DFT results

Crystal & Space group & Case & Theory & Result \\
\hline
La5Zn2Sn & I4/mcm & neutral Sn-on-Zn antisite, 32-atom cell & r²SCAN+SOC & electronic density of states near the Fermi level (within about 0.4 eV) 1.064 states/eV per atom \\
triclinic Sc$_5$GeTe$_5$ & P$\bar{1}$ & selenium substituting for tellurium (site 3 of 3), site fraction 1/15 & PET-OMAD-S (machine-learned potential) & energy of substitution -0.75 eV \\